{"formula": "m-hafnium oxide", "case": "W_Hf", "xc": "G0W0@r²SCAN + r²SCAN relaxation energies", "remark": "spin-orbit coupling matters here, and is left out; less sure for a partly filled d or f shell; the host's gap may be too narrow; not converged with the cell's size; not checked against measurements", "(2+/+) level relative to the valence band maximum [eV]": 2.83}
{"formula": "(2×1)-reconstructed silicon (100) surface with one fluorine atom bonded to each dimer atom", "case": "one impact of a neutral 25 eV Ar atom, incident along the normal, aimed at a point 0.1 Å from the highest Si atom, on a line that passes 0.59 Å from F 1.5 Å above the top and 0.10 Å from Si at the top, slab at 0 K, depths below the host's highest atom, negative above it", "xc": "r²SCAN molecular dynamics", "remark": "one trajectory, not a mean", "instantaneous slab kinetic energy (t = 1.2 fs) [eV]": 0.00, "instantaneous slab kinetic energy (t = 7.1 fs) [eV]": 0.00, "instantaneous slab kinetic energy (t = 13.1 fs) [eV]": 0.07, "instantaneous slab kinetic energy (t = 19.7 fs) [eV]": 3.11, "instantaneous slab kinetic energy (t = 21.3 fs) [eV]": 5.33, "instantaneous slab kinetic energy (t = 30.3 fs) [eV]": 16.30}
{"formula": "Σ25 (430)[001] symmetric tilt grain boundary in CsCl-type RuAl", "xc": "r²SCAN", "remark": "not checked against measurements; may depend on the cell's size", "EGB [J m-2]": 1.488, "V_exc per unit area [Å]": 0.27}
{"formula": "β-Si₃N₄(0001) terminated with 6.0 NH₂/nm² and 6.0 NH/nm²", "case": "etch step (*N)2SiF2 + H(g) → (*N)SiHF2 + *N• (H• breaking the Si-N back bond, from the Si side; once the site has reacted with 1 HF; the site also has a dative bond to *NH2), 1.50 nm^2 surface supercell", "xc": "rev-vdW-DF2//r²SCAN+rVV10", "remark": "not checked against measurements; other bonds change too", "best-site reaction energy, ΔEr, with the separated reactants as the zero of energy [eV]": -0.07}
{"formula": "initially bare Mo(110), then modified (added Br: 4.8 per nm²)", "case": "recoil ejection of Br from the surface, kick along the outward normal to the Br atom, which has 3 Br-Mo bonds to the surface and is outermost, 0.84 nm² cell at 0 K", "xc": "r²SCAN", "remark": "this method missed its lab check on differences between elements' cohesive energies", "neutral Br removal energy at frozen geometry [eV]": 4.09}
{"formula": "diamond (carbon)", "case": "Cl_C, charge -2, spin 1/2, about Cs symmetry, nucleus: C with 4 C at 1.48 to 1.56 Å, 1.48 Å from the atom with the most spin, mean of 2 alike", "xc": "r²SCAN on HSE06 geometries", "spin density integrated over the atom's Voronoi cell [electrons]": -0.005}
{"formula": "a-InGaZnO₄ obtained at a quenching rate of 270 K ps⁻¹", "case": "O atom (bonded to 1 In, 2 Ga and 1 Zn; 3.44 Å from the defect) at an O vacancy (charge +2; the missing O was bonded to 2 In and 2 Zn; nearest metals Zn at 1.6 Å, Zn at 1.9 Å, In at 2.5 Å, In at 2.6 Å and Ga at 3.0 Å)", "xc": "r²SCAN", "remark": "such values missed their lab check; a learned potential made the glass; includes a lasting rearrangement of the glass", "¹⁷O quadrupolar coupling constant C_Q [MHz]": 2.69, "EFG tensor asymmetry": 0.34}
{"formula": "gas-phase reaction Ti(MeCp)Et3 → Ti(MeCp)HEt2 + C2H4", "xc": "r²SCAN-D4//PBE0-D3(BJ)", "remark": "not checked against measurements", "reaction enthalpy at 298 K [kJ/mol]": 122.2}